Computed values

Task: estimate the PET-OMAD-S (machine-learned potential) result for C4CdN4S4Zn (No. 82) (+1.2% uniaxial deformation along [001]).
Answer: mean atomic volume 20 Å³/atom

Q: What does GGA-PBEsol give for ordered Sn0.125Ge0.875 (No. 160) (+3% (0001) biaxial strain)?
A: The strain perpendicular to the (0001) plane is -1.293 %.